Relaxed structures from a DFT study of these cases:
- Fe on Ga's site with added H near the interface of Al2O3 on GaN(0001)
- Fe on Ga's site near the interface of Al2O3 on GaN(0001)

They can include metastable forms and reference structures, such as a clean host or a free molecule. Learned potentials proposed many of the starting structures, and made any amorphous part.

A periodic cell (Al52FeGa74H4N75O79, charge +3, net moment 4 μB), relaxed in r2SCAN:
285
Lattice="11.4785 0 0 -0.4415 11.47 0 -0.3313 -0.3754 23.6772" pbc="T T T"
N 0.792 10.093 0.045
N 8.732 2.468 0.118
N 2.522 4.011 0.068
N 10.945 4.794 0.121
N 7.858 5.503 0.053
N 6.533 0.179 0.237
N 0.329 1.697 0.189
N 4.747 6.268 0.177
N 6.961 8.559 0.162
N 3.902 9.367 0.186
N 1.681 7.068 0.253
N 10.037 7.84 0.302
N 9.148 10.9 0.287
Ga 5.148 1.49 0.666
Ga 2.153 2.203 0.685
Ga 7.343 3.749 0.673
Ga 4.298 4.477 0.744
Ga 2.541 10.633 0.731
Ga 8.292 0.742 0.847
Ga 10.468 3.021 0.76
Ga 1.218 5.25 0.787
Ga 9.571 6.016 0.801
Ga 6.55 6.759 0.774
Ga 3.476 7.581 0.813
Ga 0.336 8.364 0.824
Ga 5.661 9.834 0.82
Ga 10.96 11.346 0.785
Ga 8.68 9.097 0.884
N 5.183 1.448 2.668
N 2.11 2.211 2.669
N 10.499 2.982 2.721
N 7.394 3.737 2.681
N 4.303 4.496 2.712
N 1.226 5.273 2.741
N 6.529 6.794 2.739
N 2.541 10.629 2.708
N 10.95 11.385 2.738
N 8.285 0.699 2.781
N 9.612 6.026 2.762
N 3.433 7.569 2.761
N 0.352 8.335 2.771
N 8.724 9.099 2.819
N 5.645 9.861 2.766
Ga 3.431 0.944 3.329
Ga 0.353 1.708 3.344
Ga 5.642 3.219 3.33
Ga 6.508 0.19 3.366
Ga 8.727 2.491 3.369
Ga 2.546 3.982 3.354
Ga 10.943 4.754 3.385
Ga 7.843 5.503 3.364
Ga 4.764 6.276 3.356
Ga 1.671 7.049 3.39
Ga 10.061 7.809 3.39
Ga 6.957 8.573 3.406
Ga 3.869 9.361 3.365
Ga 0.795 10.118 3.37
Ga 9.179 10.893 3.392
N 6.519 0.185 5.32
N 3.42 0.946 5.303
N 0.348 1.703 5.315
N 8.739 2.474 5.328
N 5.642 3.229 5.294
N 2.536 3.997 5.317
N 10.941 4.754 5.343
N 7.85 5.523 5.318
N 4.757 6.297 5.312
N 3.858 9.364 5.333
N 0.782 10.116 5.328
N 1.654 7.057 5.359
N 10.07 7.818 5.363
N 6.964 8.594 5.353
N 9.189 10.886 5.356
Ga -0.082 -0.07 5.943
Ga 5.187 1.454 5.94
Ga 4.313 4.506 5.924
Ga 2.535 10.643 5.925
Ga 8.287 0.689 5.959
Ga 2.102 2.219 5.963
Ga 10.503 2.97 5.975
Ga 7.404 3.743 5.954
Ga 1.218 5.267 5.989
Ga 9.61 6.026 5.97
Ga 6.528 6.799 5.953
Ga 3.432 7.567 5.951
Ga 0.348 8.348 5.963
Ga 8.737 9.096 5.975
Ga 5.63 9.877 5.956
N 8.309 0.658 7.915
N 5.165 1.435 7.889
N 2.093 2.213 7.927
N 10.521 2.939 7.939
N 7.416 3.733 7.904
N 4.313 4.511 7.866
N 9.617 6.027 7.922
N 6.54 6.814 7.896
N 3.417 7.57 7.9
N 8.759 9.088 7.927
N 5.6 9.887 7.906
N 2.428 10.62 7.925
N -0.439 11.335 7.947
N 1.206 5.278 7.961
N 0.368 8.394 8.013
Ga 5.632 3.233 8.509
Ga 2.576 3.995 8.548
Ga 4.775 6.292 8.498
Ga 6.958 8.611 8.529
Ga 6.51 0.199 8.567
Ga 3.415 0.971 8.591
Ga 0.365 1.699 8.643
Ga 8.737 2.447 8.554
Ga 10.902 4.744 8.598
Ga 7.838 5.524 8.571
Ga 1.704 7.036 8.619
Ga 10.02 7.781 8.629
Ga 3.855 9.334 8.552
Fe 0.78 10.09 8.622
Ga 9.18 10.856 8.595
N 5.623 3.243 10.428
N 4.776 6.317 10.412
N 6.481 0.249 10.504
N 3.39 0.912 10.524
N 8.74 2.44 10.483
N 2.601 3.966 10.498
N 7.807 5.526 10.525
N 6.977 8.667 10.45
N 3.844 9.364 10.469
N 0.781 9.95 10.462
N 9.214 10.872 10.52
N 0.343 1.62 10.614
N 10.872 4.734 10.561
N 1.697 7.014 10.573
N 10.051 7.739 10.554
Ga 1.222 5.192 11.027
Ga 7.386 3.71 11.055
Ga 4.378 4.551 11.081
Ga 6.503 6.862 11.091
Ga 3.492 7.576 11.11
Ga 8.754 9.101 11.123
Ga 5.631 9.926 11.085
Ga 8.268 0.67 11.194
Ga 5.144 1.519 11.181
Ga 2.124 2.208 11.205
Ga 10.466 2.923 11.166
Ga 2.57 10.607 11.202
Ga -0.109 -0.178 11.303
Ga 9.521 5.996 11.308
Ga 0.313 8.167 11.291
H 8.332 0.553 12.72
O 1.111 5.011 12.844
O 6.579 7.402 12.839
O 4.742 1.941 12.944
O 7.311 3.331 12.862
O 4.8 4.783 12.907
O 3.888 7.52 12.894
O 9.076 8.946 12.93
O 5.299 10.029 12.878
O 1.83 2.428 13.018
O -0.213 10.658 13.024
O 2.53 10.796 13.049
O 10.399 2.995 13.083
O 9.033 6.122 13.144
O 0.225 7.815 13.158
Al 8.132 7.662 13.69
Al 5.607 3.3 13.753
Al 0.522 3.572 13.806
Al 5.291 8.42 13.826
Al 8.722 2.907 13.901
Al 4.062 6.073 13.915
Al 0.864 6.358 13.962
Al 4.125 10.944 13.97
Al 10.561 9.16 14.105
Al 1.136 11.095 14.31
Al 2.887 2.359 14.47
O 8.671 1.328 14.741
O 2.463 6.175 14.747
O -0.261 5.213 14.843
Al 9.362 5.737 14.932
O 6.963 8.642 14.853
O 5.57 0.492 15.007
O 4.135 3.578 14.973
O 4.247 9.454 14.978
O 3.105 0.674 15.136
O 5.087 6.879 15.07
O 9.649 7.632 15.099
O 0.439 0.747 15.173
O 6.675 2.983 15.214
O 8.976 4.03 15.182
O 0.692 9.565 15.205
O 9.448 10.259 15.2
O 1.411 3.098 15.328
Al 10.161 0.515 15.384
Al 7.054 1.183 15.597
O 7.542 5.968 15.652
Al 7.966 9.659 15.938
Al 6.505 7.339 16.139
Al 7.457 4.24 16.279
Al 4.544 0.847 16.505
Al 2.471 6.522 16.483
Al 0.658 2.013 16.634
O 7.28 11.115 16.568
Al 4.324 3.962 16.704
Al -0.11 5.147 16.651
Al 4.093 9.191 16.671
O 10.351 1.533 16.81
O 0.755 6.656 16.782
O 2.64 8.228 16.841
Al 0.959 8.975 16.866
O 9.756 5.841 16.959
Al 9.598 7.622 17.041
O 7.96 8.293 17.082
O 6.17 1.463 17.211
O 3.811 2.358 17.25
O 5.904 4.536 17.337
O 3.193 5.205 17.402
O 5.34 8.078 17.36
O 10.736 8.919 17.428
O 0.116 3.639 17.503
O 3.999 10.777 17.476
O 8.499 3.842 17.766
Al 9.521 2.462 18.027
Al 7.145 0.372 18.087
O 1.539 1.407 18.114
O 1.536 9.822 18.448
Al 9.054 5.37 18.701
O 8.497 1.188 18.765
Al 3.266 2.305 18.932
O 9.677 7.216 19.005
Al 5.068 7.687 19.067
Al 10.28 9.344 19.104
Al 1.544 -0.037 19.176
Al 5.877 4.641 19.16
O 5.914 10.803 19.266
O -0.625 11.054 19.288
Al 0.313 3.492 19.375
O 2.145 3.675 19.392
Al 2.915 5.331 19.37
O 4.636 6.016 19.409
O 1.642 6.646 19.427
O 3.744 8.822 19.45
O 8.692 10.138 19.394
Al 4.103 10.66 19.375
O 10.562 2.225 19.472
O 10.691 4.968 19.471
O 3.391 0.6 19.607
O 4.805 3.269 19.649
Al 1.932 8.45 19.644
Al 9.873 0.526 19.69
O 7.513 5.21 19.699
Al -0.22 6.683 19.833
O 6.495 8.099 19.949
Al 7.117 9.691 19.874
O 0.093 8.517 20.086
O 1.578 -0.289 21.133
O 0.521 3.621 21.316
O 3.029 5.161 21.306
O 3.98 10.63 21.34
O 9.331 0.652 21.424
O 6.712 2.073 21.366
Al 5.221 2.945 21.508
O 5.792 4.767 21.548
O 2.027 8.636 21.475
O 3.411 2.291 21.565
O 8.943 3.863 21.584
Al 7.586 5.136 21.622
O 10.777 6.331 21.575
Al 3.16 0.461 21.656
O 8.011 6.919 21.739
O 7.234 9.764 21.65
Al 2.229 3.648 21.828
O 4.828 7.642 21.759
O 10.025 9.272 21.771
Al 0.468 9.59 21.756
Al 8.336 2.141 21.895
Al 10.594 4.527 21.895
Al 6.625 8.073 21.882
Al 4.471 5.899 21.978
Al 3.657 9.002 21.991
Al 9.617 7.537 22.144
Al 8.76 10.489 22.133
H -0.026 1.304 22.843
H 6.233 -0.224 22.891
H 1.351 6.722 22.909
N 3.086 0.516 23.654
N 5.258 2.868 23.663

A periodic cell (Al52FeGa74H4N75O79, charge +2, net moment 3 μB), relaxed in r2SCAN:
285
Lattice="11.4785 0 0 -0.4415 11.47 0 -0.3313 -0.3754 23.6772" pbc="T T T"
N 7.858 5.504 0.049
N 0.794 10.094 0.044
N 8.738 2.465 0.116
N 2.524 4.014 0.079
N 10.95 4.795 0.132
N 6.538 0.178 0.238
N 0.335 1.697 0.193
N 4.746 6.271 0.178
N 6.962 8.56 0.161
N 3.903 9.37 0.193
N 1.682 7.069 0.259
N 10.041 7.839 0.301
N 9.153 10.896 0.291
Ga 5.159 1.492 0.665
Ga 2.159 2.204 0.69
Ga 7.351 3.745 0.67
Ga 4.31 4.473 0.747
Ga 2.546 10.635 0.733
Ga 8.298 0.74 0.847
Ga 10.471 3.017 0.765
Ga 1.223 5.25 0.797
Ga 9.571 6.011 0.803
Ga 6.554 6.756 0.771
Ga 3.48 7.58 0.816
Ga 0.339 8.363 0.826
Ga 5.667 9.834 0.822
Ga 10.965 11.346 0.787
Ga 8.682 9.091 0.885
N 5.186 1.451 2.669
N 2.111 2.215 2.674
N 10.5 2.983 2.725
N 7.396 3.738 2.682
N 4.306 4.499 2.719
N 6.529 6.796 2.741
N 2.542 10.634 2.712
N 10.951 11.388 2.741
N 8.287 0.7 2.784
N 1.226 5.276 2.751
N 9.611 6.026 2.766
N 3.433 7.572 2.767
N 0.351 8.338 2.774
N 8.723 9.099 2.821
N 5.646 9.863 2.77
Ga 3.433 0.951 3.324
Ga 0.354 1.713 3.34
Ga 5.64 3.225 3.325
Ga 6.507 0.195 3.359
Ga 8.725 2.495 3.363
Ga 2.548 3.989 3.351
Ga 10.94 4.758 3.381
Ga 7.838 5.506 3.358
Ga 4.762 6.28 3.351
Ga 1.67 7.053 3.386
Ga 10.058 7.811 3.384
Ga 6.953 8.575 3.4
Ga 3.868 9.366 3.359
Ga 0.795 10.123 3.366
Ga 9.177 10.894 3.385
N 6.519 0.188 5.321
N 3.421 0.949 5.305
N 0.349 1.705 5.317
N 8.739 2.476 5.33
N 5.642 3.232 5.298
N 2.536 4 5.322
N 10.94 4.755 5.347
N 7.849 5.525 5.321
N 4.756 6.3 5.315
N 3.858 9.366 5.335
N 0.782 10.118 5.33
N 1.654 7.059 5.362
N 10.069 7.819 5.365
N 6.963 8.596 5.355
N 9.189 10.887 5.357
Ga -0.082 -0.068 5.936
Ga 5.189 1.456 5.934
Ga 7.405 3.743 5.947
Ga 4.315 4.507 5.918
Ga 6.528 6.799 5.946
Ga 3.433 7.568 5.945
Ga 5.632 9.879 5.948
Ga 2.537 10.646 5.919
Ga 8.287 0.691 5.951
Ga 2.104 2.221 5.957
Ga 10.503 2.971 5.969
Ga 1.218 5.267 5.983
Ga 9.609 6.025 5.963
Ga 0.348 8.349 5.953
Ga 8.737 9.096 5.968
N 8.309 0.659 7.914
N 5.165 1.437 7.89
N 2.093 2.215 7.928
N 10.52 2.939 7.94
N 7.415 3.734 7.905
N 4.312 4.513 7.868
N 9.616 6.027 7.922
N 6.539 6.816 7.897
N 3.415 7.572 7.901
N 8.758 9.088 7.926
N 5.6 9.889 7.904
N 2.43 10.623 7.925
N -0.441 11.336 7.946
N 1.205 5.279 7.963
N 0.366 8.395 8.011
Ga 8.736 2.449 8.549
Ga 5.631 3.235 8.504
Ga 2.575 3.996 8.545
Ga 4.773 6.294 8.493
Ga 6.956 8.613 8.522
Ga 3.854 9.336 8.548
Ga 6.509 0.2 8.561
Ga 3.415 0.972 8.587
Ga 0.365 1.7 8.639
Ga 10.901 4.745 8.594
Ga 7.837 5.525 8.565
Ga 1.702 7.038 8.615
Ga 10.019 7.781 8.624
Fe 0.78 10.09 8.617
Ga 9.179 10.857 8.588
N 5.623 3.246 10.427
N 4.774 6.317 10.412
N 6.976 8.668 10.448
N 6.481 0.248 10.501
N 3.39 0.915 10.524
N 8.738 2.441 10.482
N 2.599 3.967 10.499
N 7.806 5.527 10.523
N 3.843 9.365 10.469
N 0.782 9.953 10.467
N 9.214 10.873 10.516
N 0.343 1.622 10.616
N 10.871 4.734 10.561
N 1.695 7.015 10.573
N 10.052 7.739 10.553
Ga 1.22 5.193 11.025
Ga 7.384 3.711 11.053
Ga 4.377 4.552 11.08
Ga 6.503 6.864 11.085
Ga 3.49 7.577 11.107
Ga 8.754 9.101 11.117
Ga 5.629 9.926 11.082
Ga 8.267 0.669 11.188
Ga 5.145 1.52 11.176
Ga 2.124 2.21 11.208
Ga 10.464 2.923 11.162
Ga 2.567 10.608 11.198
Ga 9.519 5.997 11.303
Ga 0.313 8.172 11.288
Ga -0.548 11.289 11.295
H 8.326 0.547 12.714
O 1.108 5.012 12.845
O 6.576 7.402 12.835
O 4.754 1.936 12.941
O 7.309 3.339 12.863
O 4.787 4.781 12.911
O 3.881 7.519 12.894
O 9.073 8.945 12.926
O 5.298 10.024 12.878
O 1.831 2.432 13.025
O -0.217 10.656 13.021
O 2.531 10.802 13.049
O 10.394 2.994 13.081
O 9.03 6.121 13.143
O 0.225 7.818 13.161
Al 8.129 7.662 13.685
Al 5.603 3.299 13.754
Al 0.514 3.575 13.808
Al 5.287 8.415 13.825
Al 8.717 2.907 13.9
Al 4.049 6.073 13.918
Al 0.855 6.355 13.964
Al 4.126 10.939 13.968
Al 10.559 9.16 14.1
Al 1.131 11.105 14.299
Al 2.873 2.366 14.489
O 8.663 1.326 14.735
O -0.271 5.207 14.839
O 2.452 6.18 14.755
Al 9.353 5.736 14.934
O 6.962 8.639 14.851
O 5.561 0.489 15.011
O 4.133 3.575 14.982
O 4.241 9.449 14.978
O 3.092 0.681 15.144
O 5.086 6.879 15.063
O 9.655 7.631 15.096
O 0.425 0.756 15.151
O 6.673 2.98 15.215
O 8.976 4.024 15.184
O 0.692 9.585 15.206
O 9.444 10.252 15.195
O 1.398 3.103 15.338
Al 10.15 0.508 15.374
Al 7.047 1.179 15.599
O 7.533 5.96 15.642
Al 7.964 9.653 15.941
Al 6.503 7.333 16.136
Al 7.458 4.234 16.287
Al 4.537 0.844 16.511
Al 2.447 6.511 16.498
Al 0.644 1.991 16.633
O 7.278 11.111 16.566
Al 4.332 3.96 16.715
Al -0.135 5.111 16.653
Al 4.082 9.18 16.673
O 10.342 1.491 16.816
O 0.745 6.592 16.822
O 2.614 8.227 16.835
O 9.738 5.837 16.95
Al 0.965 9.038 16.876
Al 9.61 7.619 17.042
O 7.965 8.282 17.076
O 6.169 1.456 17.212
O 3.813 2.357 17.26
O 5.913 4.531 17.349
O 3.208 5.207 17.402
O 5.334 8.07 17.355
O 10.747 8.923 17.428
O 0.059 3.595 17.499
O 3.993 10.771 17.471
O 8.506 3.834 17.768
Al 9.549 2.465 18.026
Al 7.154 0.374 18.09
O 1.528 1.388 18.099
O 1.544 9.838 18.455
Al 9.055 5.368 18.701
O 8.505 1.194 18.761
Al 3.291 2.316 18.954
O 9.687 7.223 18.995
Al 5.07 7.686 19.069
Al 10.276 9.333 19.112
Al 1.541 -0.028 19.189
Al 5.884 4.642 19.181
O 5.913 10.805 19.263
O -0.626 11.043 19.301
Al 0.315 3.49 19.383
O 2.141 3.676 19.363
O 10.706 4.974 19.439
Al 2.923 5.326 19.376
O 4.641 6.016 19.407
O 1.658 6.647 19.435
O 3.744 8.822 19.432
O 8.685 10.134 19.371
Al 4.101 10.661 19.376
O 10.572 2.216 19.485
O 3.393 0.605 19.603
Al 1.938 8.451 19.648
Al 9.872 0.521 19.691
O 4.805 3.273 19.656
O 7.524 5.211 19.702
Al -0.208 6.679 19.825
O 6.496 8.101 19.945
Al 7.116 9.693 19.876
O 0.103 8.512 20.08
O 1.581 -0.284 21.135
O 6.727 2.088 21.348
O 0.53 3.637 21.313
O 3.037 5.152 21.304
O 3.978 10.627 21.335
O 9.33 0.644 21.421
Al 5.234 2.945 21.541
O 5.797 4.775 21.539
O 2.033 8.644 21.474
O 3.406 2.293 21.559
O 8.957 3.865 21.584
Al 7.594 5.136 21.642
O 10.776 6.324 21.563
O 7.24 9.764 21.648
Al 3.162 0.464 21.67
O 8.016 6.923 21.734
O 4.828 7.645 21.751
O 10.027 9.269 21.757
Al 0.473 9.594 21.763
Al 8.342 2.141 21.9
Al 2.232 3.651 21.857
Al 10.602 4.526 21.923
Al 6.628 8.074 21.891
Al 4.473 5.901 21.989
Al 3.659 9.005 22.008
Al 9.622 7.533 22.148
Al 8.764 10.486 22.143
H -0.02 1.303 22.849
H 6.242 -0.228 22.893
H 1.352 6.721 22.915
N 3.09 0.519 23.655
N 5.259 2.872 23.658

A periodic cell (Al52FeGa74H4N75O79, charge +2, net moment 5 μB), relaxed in r2SCAN:
285
Lattice="11.4785 0 0 -0.4415 11.47 0 -0.3313 -0.3754 23.6772" pbc="T T T"
N 7.856 5.503 0.046
N 0.79 10.093 0.039
N 8.732 2.466 0.111
N 2.52 4.011 0.076
N 10.946 4.794 0.118
N 6.531 0.178 0.232
N 0.329 1.695 0.188
N 4.743 6.269 0.171
N 6.957 8.559 0.156
N 3.9 9.369 0.187
N 1.68 7.068 0.252
N 10.038 7.839 0.295
N 9.147 10.897 0.284
Ga 5.149 1.49 0.666
Ga 2.153 2.201 0.69
Ga 7.344 3.746 0.667
Ga 4.302 4.476 0.745
Ga 2.539 10.633 0.734
Ga 8.292 0.741 0.841
Ga 10.467 3.019 0.757
Ga 1.216 5.25 0.791
Ga 9.57 6.012 0.797
Ga 6.548 6.757 0.769
Ga 3.475 7.58 0.813
Ga 0.335 8.364 0.824
Ga 5.66 9.834 0.82
Ga 10.96 11.344 0.786
Ga 8.677 9.092 0.879
N 5.179 1.447 2.665
N 2.108 2.208 2.669
N 10.498 2.98 2.716
N 7.391 3.735 2.675
N 4.301 4.496 2.712
N 1.223 5.271 2.741
N 6.524 6.792 2.733
N 2.536 10.628 2.707
N 10.949 11.381 2.737
N 8.281 0.698 2.774
N 9.609 6.021 2.753
N 3.43 7.57 2.759
N 0.349 8.335 2.767
N 8.717 9.095 2.808
N 5.641 9.86 2.764
Ga 3.428 0.94 3.337
Ga 0.351 1.704 3.347
Ga 5.638 3.218 3.33
Ga 6.504 0.189 3.365
Ga 8.725 2.489 3.365
Ga 2.544 3.98 3.357
Ga 10.939 4.753 3.384
Ga 7.839 5.501 3.358
Ga 4.759 6.276 3.357
Ga 1.667 7.049 3.394
Ga 10.055 7.806 3.385
Ga 6.952 8.572 3.403
Ga 3.863 9.363 3.372
Ga 0.793 10.115 3.386
Ga 9.174 10.888 3.386
N 6.514 0.185 5.316
N 3.418 0.942 5.304
N 0.346 1.7 5.31
N 8.738 2.472 5.323
N 5.639 3.228 5.291
N 2.533 3.992 5.317
N 10.938 4.751 5.34
N 7.844 5.52 5.311
N 4.75 6.297 5.311
N 10.056 7.81 5.342
N 6.956 8.592 5.346
N 3.853 9.367 5.333
N 0.779 10.11 5.336
N 9.178 10.881 5.338
N 1.651 7.053 5.352
Ga 5.182 1.454 5.948
Ga 4.309 4.506 5.927
Ga 11.382 -0.076 5.95
Ga 8.284 0.685 5.957
Ga 2.1 2.212 5.971
Ga 10.504 2.966 5.976
Ga 7.402 3.741 5.952
Ga 1.216 5.268 5.991
Ga 9.604 6.025 5.967
Ga 6.522 6.798 5.952
Ga 3.423 7.573 5.957
Ga 0.329 8.335 5.982
Ga 8.733 9.092 5.969
Ga 5.625 9.876 5.961
Ga 2.529 10.642 5.968
N -0.042 -0.126 7.915
N 8.307 0.659 7.91
N 5.181 1.45 7.892
N 2.102 2.209 7.931
N 10.527 2.936 7.937
N 7.42 3.733 7.898
N 4.313 4.514 7.867
N 9.606 6.011 7.916
N 6.537 6.812 7.893
N 3.414 7.582 7.904
N 8.755 9.08 7.918
N 5.616 9.886 7.906
N 2.498 10.652 7.948
N 1.21 5.274 7.96
N 0.321 8.345 7.966
Ga 8.742 2.445 8.547
Ga 5.639 3.237 8.508
Ga 2.575 3.99 8.55
Ga 4.766 6.301 8.495
Ga 6.966 8.611 8.522
Ga 6.516 0.201 8.563
Ga 3.435 0.96 8.601
Ga 0.37 1.673 8.634
Ga 10.905 4.742 8.59
Ga 7.839 5.521 8.565
Ga 1.679 7.06 8.601
Ga 10.037 7.772 8.605
Ga 3.858 9.358 8.561
Fe 0.78 10.095 8.626
Ga 9.19 10.854 8.576
N 5.637 3.252 10.426
N 4.784 6.319 10.411
N 6.995 8.664 10.446
N 6.498 0.248 10.503
N 3.41 0.924 10.541
N 8.748 2.443 10.478
N 2.607 3.971 10.503
N 7.818 5.528 10.52
N 10.072 7.741 10.545
N 3.865 9.37 10.484
N 0.844 9.975 10.539
N 9.236 10.873 10.51
N 0.358 1.623 10.616
N 10.88 4.734 10.555
N 1.704 7.02 10.565
Ga 1.229 5.204 11.017
Ga 7.397 3.714 11.054
Ga 4.384 4.555 11.078
Ga 6.514 6.864 11.082
Ga 3.497 7.582 11.103
Ga 8.776 9.101 11.105
Ga 5.647 9.922 11.075
Ga 8.29 0.664 11.182
Ga 5.16 1.523 11.18
Ga 2.136 2.212 11.216
Ga 10.479 2.921 11.153
Ga 2.572 10.612 11.221
Ga 9.535 6.007 11.293
Ga 0.338 8.202 11.278
Ga -0.512 11.277 11.293
H 8.351 0.568 12.71
O 1.109 5.025 12.84
O 6.593 7.391 12.834
O 4.786 1.944 12.941
O 7.322 3.353 12.867
O 4.79 4.784 12.908
O 3.89 7.509 12.893
O 9.086 8.957 12.922
O 5.339 10.004 12.879
O 1.836 2.449 13.04
O -0.214 10.688 13.05
O 10.399 3 13.076
O 9.04 6.127 13.136
O 2.566 10.83 13.085
O 0.234 7.841 13.164
Al 5.608 3.311 13.749
Al 8.148 7.671 13.675
Al 0.511 3.59 13.8
Al 5.304 8.389 13.818
Al 8.729 2.906 13.891
Al 4.043 6.065 13.922
Al 4.172 10.903 13.949
Al 0.852 6.371 13.953
Al 10.576 9.186 14.087
Al 1.147 11.138 14.312
Al 2.852 2.398 14.52
O 8.656 1.33 14.741
O -0.278 5.222 14.829
O 2.444 6.192 14.76
Al 9.351 5.735 14.922
O 6.972 8.628 14.852
O 5.543 0.483 15.009
O 4.122 3.605 14.983
O 4.259 9.429 14.975
O 5.093 6.864 15.063
O 9.658 7.629 15.097
O 3.053 0.733 15.202
O 0.416 0.778 15.16
O 6.658 2.984 15.221
O 8.981 4.019 15.185
O 0.707 9.617 15.22
O 9.447 10.252 15.203
Al 10.144 0.509 15.374
O 1.371 3.137 15.354
Al 7.032 1.181 15.593
O 7.54 5.953 15.647
Al 7.966 9.65 15.941
Al 6.509 7.326 16.133
Al 7.462 4.231 16.285
Al 4.51 0.847 16.5
Al 2.436 6.508 16.504
Al 0.631 1.989 16.634
Al -0.141 5.089 16.638
O 7.266 11.105 16.56
Al 4.338 3.972 16.715
Al 4.08 9.172 16.666
O 10.332 1.472 16.832
O 2.603 8.228 16.843
O 0.746 6.549 16.859
Al 0.975 9.078 16.882
O 9.74 5.831 16.959
Al 9.621 7.615 17.026
O 7.973 8.281 17.081
O 6.151 1.451 17.207
O 3.811 2.374 17.263
O 5.916 4.539 17.353
O 3.217 5.216 17.415
O 5.333 8.064 17.353
O 10.761 8.915 17.43
O 0.025 3.582 17.512
O 3.98 10.765 17.464
O 8.499 3.831 17.772
Al 9.543 2.462 18.029
Al 7.142 0.373 18.081
O 1.521 1.403 18.115
O 1.55 9.853 18.468
Al 9.056 5.368 18.697
O 8.49 1.192 18.763
Al 3.276 2.318 18.945
O 9.692 7.224 19.001
Al 5.068 7.684 19.065
Al 10.27 9.322 19.109
Al 1.531 -0.02 19.198
Al 5.882 4.644 19.177
O 5.904 10.802 19.256
O -0.632 11.037 19.3
Al 0.305 3.479 19.384
O 2.132 3.68 19.369
Al 2.919 5.328 19.372
O 4.641 6.017 19.424
O 1.659 6.648 19.449
O 3.743 8.82 19.437
O 8.682 10.13 19.375
Al 4.091 10.661 19.362
O 10.558 2.209 19.496
O 10.694 4.964 19.469
O 3.39 0.61 19.606
Al 1.936 8.452 19.648
Al 9.861 0.513 19.684
O 4.8 3.277 19.659
O 7.522 5.214 19.702
Al -0.205 6.677 19.822
O 6.493 8.099 19.944
Al 7.108 9.693 19.869
O 0.103 8.516 20.082
O 1.574 -0.278 21.138
O 0.525 3.621 21.317
O 3.032 5.149 21.306
O 3.976 10.63 21.333
O 9.321 0.642 21.419
O 6.716 2.081 21.355
Al 5.225 2.945 21.525
O 5.796 4.771 21.543
O 2.03 8.649 21.475
O 3.405 2.293 21.563
O 8.947 3.863 21.583
Al 7.59 5.136 21.63
O 10.781 6.33 21.567
O 7.231 9.764 21.644
Al 3.161 0.464 21.662
O 8.013 6.922 21.734
Al 2.228 3.647 21.848
O 4.825 7.646 21.754
O 10.022 9.27 21.756
Al 0.467 9.594 21.755
Al 8.337 2.139 21.89
Al 10.597 4.527 21.897
Al 6.624 8.073 21.881
Al 4.471 5.901 21.975
Al 3.658 9.007 21.999
Al 9.621 7.534 22.14
Al 8.757 10.485 22.135
H -0.023 1.3 22.843
H 6.231 -0.227 22.887
H 1.348 6.72 22.908
N 3.086 0.516 23.653
N 5.254 2.87 23.658
